Simulation summary

transition-state theory on HSE06-D3(BJ)//r²SCAN+rVV10 run on hydroxylated (101) surface of α-cristobalite SiO2, 4.9 OH nm⁻², all single silanols, reaction O-HfCl3* + NH3 → O-HfCl2(NH2)* + HCl (co-reactant's ligand exchange; following O-H* + HfCl4 → O-HfCl3* + HCl; the grafted Hf is bonded to one O and one OH of the surface), surface supercell of 1.63 nm² (remark: r2SCAN+rVV10 missed its lab check on barriers; the products lie above the transition state; the saddle may be that of another motion) finished: decadic logarithm of the rate per available site in 1/s, from the gas phase over the barrier, at 1 Torr and 300 °C = -1.6, decadic logarithm of the rate per available site in 1/s, from the gas phase over the barrier, at 1 Torr and 400 °C = -0.8, log10(k/s⁻¹) from the adsorbed state at 100 °C = -8.5, log10(k/s⁻¹) from the adsorbed state at 200 °C = -3.7, log10(k/s⁻¹) from the adsorbed state at 300 °C = -0.5, log10(k/s⁻¹) from the adsorbed state at 400 °C = 1.8
transition-state theory on r²SCAN+rVV10 run on H-covered Si(001)-2×1 with unrebonded SB steps, reaction SiCl4(g) + H* → SiCl3* + HCl(g) (exchange with a surface group; the two bonds swap partners) at a surface Si atom at a step's edge, surface supercell of 4.73 nm² (remark: not checked against measurements) finished: decadic logarithm of the rate per available site in 1/s, from the gas phase over the barrier, at 1 Torr and 400 °C = -15.2, decadic logarithm of the rate per available site in 1/s, from the gas phase over the barrier, at 1 Torr and 600 °C = -11.1, decadic logarithm of the rate per available site in 1/s, from the gas phase over the barrier, at 1 Torr and 800 °C = -8.5, decadic logarithm of the rate per available site in 1/s, from the gas phase over the barrier, at 1 Torr and 1000 °C = -6.7, log10(k/s⁻¹) from the adsorbed state at 400 °C = -6.3, log10(k/s⁻¹) from the adsorbed state at 600 °C = -2.0
transition-state theory on HSE06-D3(BJ)//r²SCAN+rVV10 run on Si0.5Ge0.5(100)-(2×1) with one Cl per dimer atom, etch step (*Ge)2GeCl2 + Cl2(g) → (*Ge)GeCl3 + *GeCl (Cl2 breaking the Ge-Ge back bond; once the site has reacted with 1 Cl2), at a site where one Ge atom starts bonded to Cl at 2.14, Cl at 2.25, Ge at 2.43, Ge at 2.53 Å, 1.22 nm² cell (remark: r2SCAN+rVV10 missed its lab check on barriers; a lower path may exist; includes the strain of a crowded layer; one random arrangement of the alloy) finished: log10 of the rate in s⁻¹ at which a free site reacts over the barrier with the gas at 1 Torr, 25 °C = -3.8, log10 of the rate in s⁻¹ at which a free site reacts over the barrier with the gas at 1 Torr, 250 °C = -1.1, log10 of the rate in s⁻¹ at which a free site reacts over the barrier with the gas at 1 Torr, 600 °C = 0.4, log10(k/s⁻¹) from the adsorbed state at 25 °C = 2.8, log10(k/s⁻¹) from the adsorbed state at 250 °C = 6.5
transition-state theory on r²SCAN+rVV10 run on Ge(100)-(2×1), with one H on each dimer atom, etch step (*Ge)2(*GeH)GeH + H2(g) → (*Ge)2GeH2 + *GeH2 (H2 breaking the Ge-Ge dimer bond), 1.28 nm² cell (remark: this method missed its lab check on barriers) finished: log base 10 of the number of barrier crossings per second per open site from the gas at 25 °C and 1 Torr = -30.4, log base 10 of the number of barrier crossings per second per open site from the gas at 250 °C and 1 Torr = -14.9, log base 10 of the number of barrier crossings per second per open site from the gas at 600 °C and 1 Torr = -6.5
transition-state theory on RPBE//r²SCAN+rVV10 run on otherwise hydrogen-covered (000-1) face of 4H-SiC with bilayer steps, reaction SiHCl3(g) → SiCl3* + H* (dissociative adsorption) at two neighbouring atoms of a step's edge (bare Si and bare Si), surface supercell of 2.62 nm² (remark: r2SCAN+rVV10 missed its lab check on barriers; a barrierless path may exist; a spin crossing wasn't calculated; a structure isn't fully relaxed; its electronic state is in doubt) finished: decadic logarithm of the rate per available site in 1/s, from the gas phase over the barrier, at 1 Torr and 1100 °C = 1.5, decadic logarithm of the rate per available site in 1/s, from the gas phase over the barrier, at 1 Torr and 1350 °C = 1.8, decadic logarithm of the rate per available site in 1/s, from the gas phase over the barrier, at 1 Torr and 1600 °C = 2.0
transition-state theory on RPBE//r²SCAN+rVV10 run on (0001) surface of β-Si3N4 covered by 6.0 NH2 and 6.0 NH per nm², reaction N-H* + GaMe3 → N-GaMe2* + CH4 (first ligand exchange), surface supercell of 1.50 nm² (remark: r2SCAN+rVV10 missed its lab check on barriers) finished: decadic logarithm of the rate per available site in 1/s, from the gas phase over the barrier, at 1 Torr and 100 °C = -17.8, decadic logarithm of the rate per available site in 1/s, from the gas phase over the barrier, at 1 Torr and 200 °C = -14.2, decadic logarithm of the rate per available site in 1/s, from the gas phase over the barrier, at 1 Torr and 300 °C = -11.9, decadic logarithm of the rate per available site in 1/s, from the gas phase over the barrier, at 1 Torr and 400 °C = -10.2
transition-state theory on RPBE//r²SCAN+rVV10 run on clean (110) surface of GaAs, reaction Zn(CH3)2(g) → ZnCH3* + CH3* (dissociative adsorption; ZnCH3 goes to the As atom and CH3 to the Ga atom) at two bonded surface atoms (bare Ga and bare As), surface supercell of 1.35 nm² (remark: r2SCAN+rVV10 missed its lab check on barriers; a barrierless path may exist; a lower path may exist) finished: decadic logarithm of the rate per available site in 1/s, from the gas phase over the barrier, at 1 Torr and 400 °C = -2.3, decadic logarithm of the rate per available site in 1/s, from the gas phase over the barrier, at 1 Torr and 550 °C = -1.6, decadic logarithm of the rate per available site in 1/s, from the gas phase over the barrier, at 1 Torr and 700 °C = -1.0